Computed values

| Crystal | Space group | Theory | Result |
|---|---|---|---|
| Zn2SbBr | P-4m2 | PBEsol | shear modulus (Hill average) 16.79 GPa; Young's modulus (Hill average) 43.34 GPa; elastic constant C11 78.51 GPa; elastic constant C12 19.45 GPa; elastic constant C13 26.28 GPa |
| ordered Hg₀.₅Cd₀.₅S₀.₅Te₀.₅ | R3m | MACE-MPA-0 (machine-learned potential) | shear modulus (Hill average) 13.36 GPa; Young's modulus (Hill average) 35.98 GPa; elastic constant C11 61.17 GPa; elastic constant C12 29.02 GPa; elastic constant C13 26.14 GPa; elastic constant C33 65.85 GPa |
| Ga₇As₃Sb₄ | R3m | PET-MAD-S 1.6+D3(BJ) (machine-learned potential) | shear modulus (Hill average) 35.09 GPa; Young's modulus (Hill average) 87.49 GPa; elastic constant C11 109.0 GPa; elastic constant C12 34.76 GPa; elastic constant C13 27.14 GPa; elastic constant C33 122.0 GPa |
| LuBaO₆Br | P312 | PBEsol | shear modulus (Hill average) 32.95 GPa; Young's modulus (Hill average) 87.31 GPa; elastic constant C11 170.8 GPa; elastic constant C12 98.95 GPa; elastic constant C13 46.06 GPa |
| PdFe₄V | F4̄3m | MACE-MPA-0 (machine-learned potential) | shear modulus (Hill average) 93.09 GPa; Young's modulus (Hill average) 237.1 GPa; elastic constant C11 274.6 GPa; elastic constant C12 124.1 GPa; elastic constant C44 107.3 GPa; Poisson's ratio (Hill average) 0.273 |
| Al₂Cu₃Ag | P3m1 | EAM (force field) | shear modulus (Hill average) 30.26 GPa; Young's modulus (Hill average) 83.10 GPa; elastic constant C11 163.6 GPa; elastic constant C12 88.17 GPa; elastic constant C13 79.13 GPa; elastic constant C33 161.9 GPa |
| MoGe₂C₃ | P3m1 | PET-OMat-S (machine-learned potential) | shear modulus (Hill average) 91.83 GPa; Young's modulus (Hill average) 234.7 GPa; elastic constant C11 313.7 GPa; elastic constant C12 100.3 GPa; elastic constant C13 95.31 GPa; elastic constant C33 378.3 GPa |
| Cd2SeTe | P3m1 | PBEsol | shear modulus (Hill average) 14.10 GPa; Young's modulus (Hill average) 38.38 GPa; elastic constant C11 65.82 GPa; elastic constant C12 38.20 GPa; elastic constant C13 32.34 GPa |
| Hf3Sn | Pm-3n | PET-OMat-S (machine-learned potential) | shear modulus (Hill average) 33.04 GPa; Young's modulus (Hill average) 89.71 GPa; elastic constant C11 176.7 GPa; elastic constant C12 69.31 GPa; elastic constant C44 23.61 GPa; Poisson's ratio (Hill average) 0.358 |
| Ni₄YGe | Cmmm | PET-OMat-S (machine-learned potential) | shear modulus (Hill average) 62.25 GPa; Young's modulus (Hill average) 163.0 GPa; Poisson's ratio (Hill average) 0.309; longitudinal speed of sound in a polycrystal 5.374 km/s; transverse speed of sound in a polycrystal 2.822 km/s; elastic Debye temperature 389.6 K |
| CdCa₂O₃ | P3̄m1 | PET-OMAD-S (machine-learned potential) | shear modulus (Hill average) 61.96 GPa; Young's modulus (Hill average) 158.3 GPa; elastic constant C11 211.1 GPa; elastic constant C12 78.32 GPa; elastic constant C13 73.56 GPa; elastic constant C33 194.9 GPa |
| Ba2Sr4Se3Te3 | C2/m | PET-OMat-S (machine-learned potential) | shear modulus (Hill average) 20.68 GPa; Young's modulus (Hill average) 51.65 GPa; highest zone-centre vibration of the computed cell 138.2 cm⁻¹; energy of mixing from Ba2SeTe and Sr2SeTe in the R-3m structure 12.66 meV/atom; Poisson's ratio (Hill average) 0.249; longitudinal speed of sound in a polycrystal 3.629 km/s |